Calculated properties

bare monoclinic ZrO2(-111), ordered monolayer of the carboxylic acid C7HF5O2 (R-COOH → RCOO* + H*, R = pentafluorophenyl, H* on a surface anion), 3.38 molecules per nm², 3 per cell by rev-vdW-DF2 (remark: not checked against measurements) → per-molecule reaction energy ΔE_r (from the uncoated surface and gaseous reactant, ΔE_r < 0 favorable) -2.63 eV, SAM formation energy per area vs the unfunctionalized surface and gas-phase precursor (favorable when negative) -8.9 eV/nm²